Computed values

crystal, space group, case, theory, remark, result
zinc-blende BN(110)/orthorhombic Cd₂GeAs₄(001) interface, -, -, r²SCAN+rVV10, -, work per unit area to separate the interface into two free surfaces 0.392 J/m2; d_min (film–substrate) 2.28 Å; interfacial dipole 0.917 eV
cubic YZn(100)/body-centered cubic W(100) interface, -, -, r²SCAN+rVV10, -, work per unit area to separate the interface into two free surfaces 4.32 J/m2; d_min (film–substrate) 2.55 Å; Φ(film) − Φ(substrate) -0.145 eV
NbO, Pm-3m, "partner: Ni(111), face: (1 1 0)", r²SCAN+rVV10, -, work of adhesion to Ni(111) (r2SCAN+rVV10) 3.81 J/m2; adhesion-to-cohesion ratio for contact with nickel (111) at the r²SCAN-rVV10 level 0.77
cubic LaPt₂(111)/delafossite PtCoO₂(0001) interface, -, -, r²SCAN+rVV10, -, work per unit area to separate the interface into two free surfaces 5.14 J/m2; d_min (film–substrate) 2.63 Å; Φ(film) − Φ(substrate) -1.80 eV
Nb₅Al₂C₃, R-3m, -, r2SCAN, -, bulk modulus 201 GPa
body-centered cubic Li(100)/β-CdUO₄(010) interface, -, -, r²SCAN+rVV10, -, d_min (film–substrate) 1.91 Å; interfacial dipole -1.85 eV
WSe₂ monolayer contacted by Mg(10-10), -, -, r²SCAN+rVV10 with HSE06 band edges, "this method failed a lab check: a barrier's change between two contacts, against spectra", φBn 0.513 eV; φBp 1.24 eV
cubic TiPtSn(110)/cubic InAs(110), -, -, r²SCAN+rVV10 with HSE06 band edges, -, hole barrier from the film into the substrate 0.702 eV; electron barrier from the substrate into the film 1.62 eV